Computed values

With r2SCAN+D3(BJ)-ATM, we obtain for wurtzite aluminum arsenide a lowest optical-branch frequency at the BZ center (negative for an imaginary mode) of 75.58 cm⁻¹. Calculations on ordered AgTa₀.₅Nb₀.₅O₃ in No. 148 with LDA yield a hole effective mass mh* harmonically averaged over directions of 1.689 m0. Calculations on In₅AlN₃Sb₃ in No. 6 (on the lattice of Ga5AlN3Sb3) with r²SCAN yield an electronic DOS in a window of about ±0.4 eV centered on the Fermi energy of 0.209 states/eV per atom. Calculations on AgH₂N in No. 138 with MACE-MPA-0+D3(BJ) (machine-learned potential) (remark: without LO-TO splitting) yield a highest Γ-point phonon frequency of 3283 cm⁻¹. With GGA-PBEsol, we obtain for In₂GaP₂Sb in No. 156 a Voigt–Reuss–Hill shear modulus of 31.65 GPa, a VRH Young's modulus of 80.94 GPa, an elastic constant C11 of 110.2 GPa, an elastic constant C12 of 40.42 GPa, an elastic constant C13 of 32.39 GPa and an elastic constant C33 of 117.8 GPa. Calculations on MnCoB₂ in No. 11 with GGA-PBEsol (remark: not the ground state) yield a volumetric mass density of 7.240 g/cm3, an average nearest-neighbor distance of 1.962 angstrom, a lattice parameter a of 3.952 angstrom, an interaxial angle β in the conventional cell of 110.0 degrees and an average distance from the Mn site to its 7 nearest neighbors of 2.129 angstrom. With GGA-PBEsol, we obtain for Ba₂NbTiO₆ in No. 123 (+3.6% shear strain between [100] and [001]) an electronic DOS in a window of about ±0.2 eV centered on the Fermi energy of 0.199 states/eV per atom, an energy relative to the unstrained structure of 5.570 meV/atom and a shearing stress of 3.780 GPa. Calculations on Zr₆CuZn in No. 200 with SevenNet-0 (machine-learned potential) yield a bulk modulus B0 of 93 GPa. Calculations on Sr₄PtO₆ in No. 167 (+2% uniaxial strain along [1-100]) with SevenNet-0 (machine-learned potential) yield an energy relative to the unstrained structure of 1.917 meV/atom and a tension-positive uniaxial stress of 1.989 GPa. Calculations on HfNiSi in F-43m (+3% biaxial strain in the (001) plane, other dimensions held) with LDA yield a calculated lowest direct band-gap energy E_dir of 1.014 eV. Calculations on ordered Ba₀.₅Ca₀.₅RuO₃ in No. 123 (on the lattice of BaCaSn2O6) with LDA yield a magnetization M of 0.33 μ_B/atom. With GGA-PBEsol, we obtain for ordered In₀.₅Al₀.₅N in No. 156 (-0.5% biaxial strain in the (0001) plane) (remark: without LO-TO splitting) a highest Γ-point phonon frequency of 712 cm⁻¹. With PET-MAD-S 1.6+D3(BJ) (machine-learned potential), we obtain for TiWO₅ in No. 107 (at 6 GPa) a cell volume per atom of 16.4 Å³ per atom. Calculations on ordered ZnSe₀.₅Te₀.₅ in No. 160 with GGA-PBEsol yield a ΔEf of -0.51 eV per atom. Calculations on TaSi₅Ge₆ in No. 115 with GGA-PBE yield an electronic DOS in a window of about ±0.4 eV centered on the Fermi energy of 0.318 states/eV per atom. With GGA-PBE, we obtain for NbVNi in Amm2 a cell volume per atom of 14.1 Å³ per atom.